compound, space group, theory, result
FeNi₂, Immm, DFT-r2SCAN, Fe-site Vzz 1.53 ×10²¹ V/m²; Fe-site field-gradient asymmetry parameter 0.08; Ni-site Vzz -2.65 ×10²¹ V/m²; Ni-site field-gradient asymmetry parameter 0.56; absolute value of the nuclear quadrupole coupling constant of nickel 10.4 MHz; highest pure quadrupole resonance frequency of nickel 5.45 MHz
Sc3Ni8Pd, R3m, DFT-r2SCAN, Pd-site Vzz 0.35 ×10²¹ V/m²; Pd-site field-gradient asymmetry parameter 0.00; absolute value of the nuclear quadrupole coupling constant of palladium 5.58 MHz; highest pure quadrupole resonance frequency of palladium 1.68 MHz
YGeF₇, P2₁/c, DFT-r2SCAN, Y-site Vzz -5.61 ×10²¹ V/m²; Y-site field-gradient asymmetry parameter 0.37; Ge-site Vzz -0.91 ×10²¹ V/m²; Ge-site field-gradient asymmetry parameter 0.16; absolute value of the nuclear quadrupole coupling constant of germanium 4.29 MHz; highest pure quadrupole resonance frequency of germanium 0.714 MHz
SrNiSi, P2₁/c, DFT-r2SCAN, Sr-site Vzz -2.94 ×10²¹ V/m²; Sr-site field-gradient asymmetry parameter 0.14; absolute value of the nuclear quadrupole coupling constant of strontium 21.7 MHz; highest pure quadrupole resonance frequency of strontium 3.60 MHz; Ni-site Vzz -2.25 ×10²¹ V/m²; Ni-site field-gradient asymmetry parameter 0.55
MnCuGaAl, Pmmm, DFT-r2SCAN, Mn-site Vzz -0.95 ×10²¹ V/m²; Mn-site field-gradient asymmetry parameter 0.21; absolute value of the nuclear quadrupole coupling constant of manganese 7.56 MHz; highest pure quadrupole resonance frequency of manganese 2.25 MHz; Cu-site Vzz 2.55 ×10²¹ V/m²; Cu-site field-gradient asymmetry parameter 0.29
C4H12FNO4Os, Aem2, r2SCAN+rVV10, N-site Vzz 0.162 ×10²¹ V/m²; N-site field-gradient asymmetry parameter 0.32; absolute value of the nuclear quadrupole coupling constant of nitrogen 0.080 MHz; highest pure quadrupole resonance frequency of nitrogen 0.067 MHz; F-site Vzz 11.0 ×10²¹ V/m²; F-site field-gradient asymmetry parameter 0.01
Nd₂AuP₂O, C2/m, DFT-r2SCAN, O-site Vzz 0.46 ×10²¹ V/m²; O-site field-gradient asymmetry parameter 0.46; absolute value of the nuclear quadrupole coupling constant of oxygen 0.283 MHz; highest pure quadrupole resonance frequency of oxygen 0.082 MHz
Sr₂RhCu₃, Fmmm, DFT-r2SCAN, Rh-site Vzz -2.26 ×10²¹ V/m²; Rh-site field-gradient asymmetry parameter 0.16
SrAg(HF2)F4, P-1, DFT-r2SCAN, Ag-site Vzz -19.2 ×10²¹ V/m²; Ag-site field-gradient asymmetry parameter 0.27; Sr-site Vzz -2.39 ×10²¹ V/m²; Sr-site field-gradient asymmetry parameter 0.64; absolute value of the nuclear quadrupole coupling constant of strontium 17.6 MHz; highest pure quadrupole resonance frequency of strontium 2.83 MHz
Ni₂RhSn₄, R3̄m, DFT-r2SCAN, Ni-site Vzz -2.57 ×10²¹ V/m²; Ni-site field-gradient asymmetry parameter 0.00; absolute value of the nuclear quadrupole coupling constant of nickel 10.1 MHz; highest pure quadrupole resonance frequency of nickel 5.03 MHz; Rh-site Vzz -9.30 ×10²¹ V/m²; Rh-site field-gradient asymmetry parameter 0.00
Rb₂SnBi, Pbcm, r2SCAN+rVV10, Sn-site Vzz 11.9 ×10²¹ V/m²; Sn-site field-gradient asymmetry parameter 0.70; Bi-site Vzz -70.3 ×10²¹ V/m²; Bi-site field-gradient asymmetry parameter 0.36; absolute value of the nuclear quadrupole coupling constant of bismuth 717 MHz; highest pure quadrupole resonance frequency of bismuth 118 MHz
SrPtF₆, R3̄m, DFT-r2SCAN, Sr-site Vzz 1.17 ×10²¹ V/m²; Sr-site field-gradient asymmetry parameter 0.00; absolute value of the nuclear quadrupole coupling constant of strontium 8.61 MHz; highest pure quadrupole resonance frequency of strontium 1.43 MHz; F-site Vzz 20.9 ×10²¹ V/m²; F-site field-gradient asymmetry parameter 0.24
Rb2CdPu3O12, P-1, r2SCAN+U, Rb-site Vzz -0.36 ×10²¹ V/m²; Rb-site field-gradient asymmetry parameter 0.57; absolute value of the nuclear quadrupole coupling constant of rubidium 1.15 MHz; highest pure quadrupole resonance frequency of rubidium 0.607 MHz; Cd-site Vzz 4.96 ×10²¹ V/m²; Cd-site field-gradient asymmetry parameter 0.89
AgCuRhO4, Imma, r2SCAN+U, Rh-site Vzz 6.68 ×10²¹ V/m²; Rh-site field-gradient asymmetry parameter 0.02
Pd₅Ga₂Sn, I4/mcm, DFT-r2SCAN, Ga-site Vzz 2.31 ×10²¹ V/m²; Ga-site field-gradient asymmetry parameter 0.63; absolute value of the nuclear quadrupole coupling constant of gallium 9.55 MHz; highest pure quadrupole resonance frequency of gallium 5.08 MHz; Sn-site Vzz -3.34 ×10²¹ V/m²; Sn-site field-gradient asymmetry parameter 0.00
BaNi₅Ge₃, Cmcm, DFT-r2SCAN, Ba-site Vzz 8.68 ×10²¹ V/m²; Ba-site field-gradient asymmetry parameter 0.17; absolute value of the nuclear quadrupole coupling constant of barium 49.6 MHz; highest pure quadrupole resonance frequency of barium 24.9 MHz
marcasite-type RuP2, Pnnm, DFT-r2SCAN, Ru-site Vzz 16.9 ×10²¹ V/m²; Ru-site field-gradient asymmetry parameter 0.89; absolute value of the nuclear quadrupole coupling constant of ruthenium 187 MHz; highest pure quadrupole resonance frequency of ruthenium 50.4 MHz; P-site Vzz -7.95 ×10²¹ V/m²; P-site field-gradient asymmetry parameter 0.68
Rb₂ZrF₆, Cmcm, DFT-r2SCAN, Rb-site Vzz 2.06 ×10²¹ V/m²; Rb-site field-gradient asymmetry parameter 0.31; absolute value of the nuclear quadrupole coupling constant of rubidium 6.65 MHz; highest pure quadrupole resonance frequency of rubidium 3.38 MHz; Zr-site Vzz -9.05 ×10²¹ V/m²; Zr-site field-gradient asymmetry parameter 0.83
La₂Ni₃As₄, P4̄m2, DFT-r2SCAN, La-site Vzz -0.55 ×10²¹ V/m²; La-site field-gradient asymmetry parameter 0.78; absolute value of the nuclear quadrupole coupling constant of lanthanum 2.75 MHz; highest pure quadrupole resonance frequency of lanthanum 0.550 MHz
Cd₂ScSbO₆, R3, DFT-r2SCAN, Sc-site Vzz 0.33 ×10²¹ V/m²; Sc-site field-gradient asymmetry parameter 0.00; absolute value of the nuclear quadrupole coupling constant of scandium 1.75 MHz; highest pure quadrupole resonance frequency of scandium 0.374 MHz; Sb-site Vzz 0.38 ×10²¹ V/m²; Sb-site field-gradient asymmetry parameter 0.00
RbTlUCl₆, P3̄1c, r2SCAN+U, Rb-site Vzz 1.63 ×10²¹ V/m²; Rb-site field-gradient asymmetry parameter 0.00; absolute value of the nuclear quadrupole coupling constant of rubidium 5.27 MHz; highest pure quadrupole resonance frequency of rubidium 2.63 MHz; Tl-site Vzz 5.07 ×10²¹ V/m²; Tl-site field-gradient asymmetry parameter 0.00
CuInTiTe₃, P2₁/m, r2SCAN+rVV10, Cu-site Vzz 1.46 ×10²¹ V/m²; Cu-site field-gradient asymmetry parameter 0.20; absolute value of the nuclear quadrupole coupling constant of copper 7.75 MHz; highest pure quadrupole resonance frequency of copper 3.90 MHz; In-site Vzz 5.12 ×10²¹ V/m²; In-site field-gradient asymmetry parameter 0.44
CaBiMnO₅, P2₁/c, r2SCAN+U, Ca-site Vzz -2.29 ×10²¹ V/m²; Ca-site field-gradient asymmetry parameter 0.66; absolute value of the nuclear quadrupole coupling constant of calcium 2.26 MHz; highest pure quadrupole resonance frequency of calcium 0.462 MHz; Bi-site Vzz -64.4 ×10²¹ V/m²; Bi-site field-gradient asymmetry parameter 0.42
Rb₂CaYbBi₂, P4̄m2, r2SCAN+rVV10, Rb-site Vzz 0.17 ×10²¹ V/m²; Rb-site field-gradient asymmetry parameter 0.67; absolute value of the nuclear quadrupole coupling constant of rubidium 0.548 MHz; highest pure quadrupole resonance frequency of rubidium 0.294 MHz; Ca-site Vzz 1.40 ×10²¹ V/m²; Ca-site field-gradient asymmetry parameter 0.00